Computed values

Task: estimate the HSE06 result for Ge2N3H in Cmc21.
Answer: theoretical lowest direct bandgap 4.74 eV

Q: What does r²SCAN give for the calcium gallium nitride CaGaN in No. 129?
A: The average interband ε2 from 800 to 2500 nm is 8.8, the average C_abs/V of a small sphere in water (λ = 700–1350 nm) is 6.6 μm² per μm³ and the average C_abs/V of a small sphere in water (λ = 400–700 nm) is 27.8 μm² per μm³.

Q: What does phonons alone in PBEsol, at 300 K give for the silver niobium sulfide AgNbS2 in No. 194?
A: The electronic mean free path ℓ at room temperature is 4.7 nm.

Task: estimate the r²SCAN result for the indium niobium sulfide InNbS2 in No. 187.
Answer: flat-surface solar absorptance 52 %, negative of the ratio of the real to the imaginary part of the permittivity at 633 nm 0.00, spectral reflectance at 633 nm 40 % and visible light transmission (VLT) at 10 nm film thickness 43 %